Calculated properties

Within DFT-r2SCAN, Y₃SbO₃ (space group C2/m) is found to have a polaron mass for electrons of 4.3 mₑ and a polaron-renormalised hole mass of 0.54 mₑ.

Within r2SCAN with HSE06 band edges, vanadium replacing Zn in ZnInGaO₄ (space group R3m) (at the allowed chemical potentials that minimize its formation energy) (remark: further charges may be stable) is found to have a defect formation energy E^f for a mid-gap Fermi level of -2.52 eV.

Ca₃PuN₄ (space group C2/m) was studied in DFT-r2SCAN, where its Pu 6d orbital occupancy per atom equals 2.0, its plutonium 6d band centre (filled states only, valence band top at zero) equals -3.17 eV, its Pu 5f orbital occupancy per atom equals 5.1, its plutonium 5f band centre (filled states only, valence band top at zero) equals -1.70 eV, its N 2p orbital occupancy per atom equals 4.2 and its nitrogen 2p band centre (filled states only, valence band top at zero) equals -2.37 eV.

Y₄N₂S (space group C2/m) was studied in DFT-r2SCAN, where its maximum ρλ over the transport axes equals 56.9 ×10⁻¹⁶ Ω m².

Within r2SCAN+rVV10 with HSE06 band edges, an Au interstitial in Au₂(SeO₃)₂(SeO₄) (space group Cmc2₁) (in equilibrium with the competing phases the host would decompose into) (remark: further charges may be stable) is found to have a defect formation energy at the valence band maximum (q = +1) of -0.46 eV.

Ca₈NiAu₂ (space group C2/m) was studied in DFT-r2SCAN, where its gold electric field gradient (Vzz) equals -14.2 ×10²¹ V/m² and its Au-site field-gradient asymmetry parameter equals 0.48.

Te on a lattice site in diamond-cubic Ge was studied in DD-RSH-CAM (remark: further charges may be stable), where its double donor level (2+/+) above Ev equals 0.47 eV and its double donor level (2+/+) below Ec equals 0.21 eV. Experimentally, Ge (Fd-3m) has a defect level below the conduction band of 0.3 eV (for Te, donor, second of two levels).

Within r2SCAN+SOC, W2Co9Ni (space group P4/mmm) is found to have a magnetic anisotropy energy density of 0.79 MJ/m³ and a magnetic anisotropy energy (MAE) of 0.083 meV per magnetic atom.

CrCo₄Ga₃ (space group P4/mmm) was studied in r2SCAN+SOC, where its magnetic anisotropy energy density equals -0.0034 MJ/m³ and its magnetic anisotropy energy (MAE) equals -0.0007 meV per magnetic atom.

The Mössbauer hyperfine parameters of 193Ir in SrIrCl₆ (space group C2/c) was studied in r2SCAN+rVV10, where its quadrupole splitting (QS) at the Ir site equals -2.73 mm/s, its iridium electric field gradient (Vzz) equals -17.6 ×10²¹ V/m² and its Ir-site field-gradient asymmetry parameter equals 0.18.

Within r2SCAN+rVV10 with HSE06 band edges, the hexagonal ZnS(10-10) [4H polytype]/tetragonal Bi₂O₂Se(101) heterojunction is found to have a conduction band lineup (ZnS measured from Bi₂O₂Se) of 1.58 eV.

Sr₂Zn₂As₃ (space group C2/m) was studied in HSE06+SOC, where its undoped electrical conductivity over relaxation time at room temperature equals 1e-05 ×10¹⁸ per Ω m s.

Mo₂O₄(PO₄) (space group P2₁2₁2₁) was studied in r2SCAN+U, where its elastic constant C55 equals 64.9 GPa.

Y2IrAuIn4 (space group Amm2) was studied in DFT-r2SCAN, where its Au NQCC (absolute value) equals 181 MHz and its highest Au NQR frequency equals 94.9 MHz.

The Mössbauer hyperfine parameters of 197Au in PtAu₂F₆ (space group P2₁/c) was studied in r2SCAN+rVV10, where its quadrupole splitting (QS) at the Au site equals 0.86 mm/s, its gold electric field gradient (Vzz) equals 7.68 ×10²¹ V/m² and its Au-site field-gradient asymmetry parameter equals 0.61.

Hole carriers in TlIn₃S₅ (space group C2/m) was studied in HSE06+SOC, where its peak relaxation-time-normalized power factor at 900 K equals 34 ×10¹⁰ W/(m K² s).

hexagonal KLiSO₄ was studied in DFT-r2SCAN, where its single-axis rms displacement u_rms (K, 298 K) equals 0.137 Å, its single-axis rms displacement u_rms (Li, 298 K) equals 0.125 Å, its single-axis rms displacement u_rms (S, 298 K) equals 0.099 Å and its single-axis rms displacement u_rms (O, 298 K) equals 0.164 Å.

Within r2SCAN with HSE06 band edges, Cr on W's site in Y6WO12 (space group R-3) (in the growth that favours it most) (remark: further charges may be stable) is found to have a defect formation energy E^f for a mid-gap Fermi level of 1.25 eV.

Within r2SCAN+rVV10 with HSE06 band edges, the tetragonal AgInSe₂(101)/tetragonal ZnSnAs₂(101) heterojunction, lattice match 2 (remark: this method missed its lab check) is found to have a valence band lineup (AgInSe₂ measured from ZnSnAs₂) of -0.42 eV and a conduction band lineup (AgInSe₂ measured from ZnSnAs₂) of -0.18 eV.

Within r2SCAN+SOC, holes in Cs2Hg3Ge2S8 (space group P-1) is found to have a peak relaxation-time-normalized power factor at 900 K of 19 ×10¹⁰ W/(m K² s).

Within DFT-r2SCAN, K3BiHg2O6 (space group C2/m) is found to have a mercury electric field gradient (Vzz) of -55.0 ×10²¹ V/m² and a Hg-site field-gradient asymmetry parameter of 0.16.

Within r2SCAN+SOC, Sr₂Mg₂As₃ (space group C2/m) (remark: The undoped crystal's own electrons and holes change the coefficient by 10 μV/K or more up to 10¹⁸ per cm³ at 600 K and up to 10¹⁹ at 900 K, and the second set's often at heavier doping and lower temperature too. Those values hang on the gap, and on giving electrons and holes the same relaxation time. r2SCAN usually makes a gap too narrow. HSE06 gives these bands a gap of 1.00 eV) is found to have an intrinsic Seebeck coefficient at room temperature of -11 μV/K.

Within DFT-r2SCAN, Sr₄Zn₃ (space group R-3m) is found to have a magnetic moment of 0.00 Bohr magnetons per atom.

Within DFT-r2SCAN, the Mössbauer hyperfine parameters of 197Au in Pt₃AuAs₈ (space group R-3) is found to have a quadrupole splitting (QS) at the Au site of -0.11 mm/s, a gold electric field gradient (Vzz) of -1.02 ×10²¹ V/m² and an Au-site field-gradient asymmetry parameter of 0.00.

The Mössbauer hyperfine parameters of 193Ir in Rb₃Rh₂IrSe₆ (space group C2/m) was studied in DFT-r2SCAN, where its quadrupole splitting (QS) at the Ir site equals 1.08 mm/s, its iridium electric field gradient (Vzz) equals 7.03 ×10²¹ V/m² and its Ir-site field-gradient asymmetry parameter equals 0.00.

Within r2SCAN+rVV10, BaGa2SiSe6 (space group P1) is found to have a single-axis rms displacement u_rms (Ba, 0 K) of 0.049 Å, a single-axis rms displacement u_rms (Ga, 0 K) of 0.044 Å, a single-axis rms displacement u_rms (Si, 0 K) of 0.049 Å and a single-axis rms displacement u_rms (Se, 0 K) of 0.045 Å.

Within r2SCAN+U+rVV10, Na₂HgMnI₆ (space group R3) is found to have a mercury electric field gradient (Vzz) of 0.47 ×10²¹ V/m², a Hg-site field-gradient asymmetry parameter of 0.01, a Hg NQCC (absolute value) of 4.39 MHz and a highest Hg NQR frequency of 2.20 MHz.

Within r2SCAN+rVV10, IrMoTe₄ (space group P1) is found to have a computed minimum direct band gap of 0.34 eV and a computed SOC-corrected band gap of 0.10 eV.

K₄CaU₃O₁₂ (space group Im-3m) was studied in GW (G0W0@r2SCAN), where its computed SOC-corrected band gap equals 3.39 eV.

Within PBE0, Ca on La's site next to a vacancy of Al in rhombohedral LaAlO3 (space group R-3c) (remark: the host may rearrange around Ca_La–v_Al(0); a level of Ca_La–v_Al may be missing) is found to have a transition level (0/4-) above Ev of 1.82 eV.

Within r2SCAN+rVV10, the Mössbauer hyperfine parameters of 197Au in Ba₂PdAuBi₂ (space group P-6m2) is found to have a quadrupole splitting (QS) at the Au site of 2.92 mm/s, a gold electric field gradient (Vzz) of 27.6 ×10²¹ V/m² and an Au-site field-gradient asymmetry parameter of 0.00.

Within DFT-r2SCAN, Sr₄InGe (space group C2/c) is found to have an indium electric field gradient (Vzz) of 13.0 ×10²¹ V/m², an In-site field-gradient asymmetry parameter of 0.96, an In NQCC (absolute value) of 243 MHz, a highest In NQR frequency of 37.3 MHz, a germanium electric field gradient (Vzz) of 18.0 ×10²¹ V/m² and a Ge-site field-gradient asymmetry parameter of 0.01.